DFT results

monoclinic zirconium dioxide, F at the O position paired with Y at the Zr position, charge +1, spin 1/2, on the O site with 3 Zr at a mean 2.09 Å, about C1 symmetry, nucleus: F with 2 Zr at 2.13 to 2.29 Å and 1 Y at 2.23 Å, part of the defect, 2.82 Å from the atom with the most spin; HSE06 (remark: in a test radical the isotropic part was over 25% off the all-electron value); principal value of A(¹⁹F) with the smallest magnitude: -2.59 MHz; ¹⁹F principal hyperfine coupling constant (intermediate in magnitude): -2.90 MHz; ¹⁹F principal hyperfine coupling constant (largest in magnitude): 16.7 MHz; core contribution to the ¹⁹F Fermi-contact hyperfine coupling: -2.88 MHz